DFT results

Formula & Case & Functional & Remark & Nearest-neighbor Zn–C distance [Å] & d(Zn–C) for the 2nd closest C atom [Å] & 3rd shortest Zn–C interatomic distance [Å] & Zn–C distance (4th nearest C atom) [Å] \\
\hline
4H-SiC & Zn-for-Si substitution, 4H polytype, neutral defect on the hexagonal Si site with 2 unpaired electrons & PBEsol & rough, as its electronic state depends on the k-points & 2.01 & 2.02 & 2.04 & 2.05 \\